First-principles data

With DFT (PBEsol), we obtain for trigonal TaWC(11-20) (space group P3m1) (d_slab = 7.7 Å) an electron work function of 4.02 eV.
With DFT (PBEsol), we obtain for the (100) surface of TiSnO4 (space group I-4m2) (7.7 Å film) a conduction band minimum below the vacuum level of 4.41 eV.
Calculations on chalcopyrite CuInSe2(1 1 0) (space group I-42d) (d_slab = 8.2 Å) with SevenNet-0 (machine-learned potential) yield a surface energy σ of 0.29 J/m^2.
Calculations on trigonal Au3Mg2Zn (space group P-3m1) with DFT (PBEsol) yield a ρ_calc of 11.80 g/cm3, an average distance from each atom to its closest neighbor of 2.756 Å, a lattice parameter a of 4.535 Å, a c of 5.568 Å, an average distance from Zn to its 8 nearest neighbors of 2.775 Å and an average distance from Mg to its 8 nearest neighbors of 2.781 Å.